DFT (LDA) run on SrNi2Ge [P63/mmc], Ag substituting for Ni, 1 in 16 finished: density of states within about 0.4 eV of the Fermi energy = 0.615 states/eV per atom
BEEF-vdW run on Cu2 In2 Sb1(1 0 0) surface [C2/m], 12.8 Å slab finished: E_vac − EF = 4.27 eV
DFT-HSE06 run on Al1 In2 P3 [P3m1], Se substitutional on P (site 2 of 6), 16.7% Se-doped finished: calculated largest energy gap near the Fermi level = 0.564 eV, calculated HOMO-LUMO energy gap ΔEHL = 0.000 eV
DFT-PBEsol run on RbCaCl3 (rubidium calcium trichloride) [P4/mbm], (1 0 0)-oriented surface, 3.7 Å slab finished: calculated band gap = 4.39 eV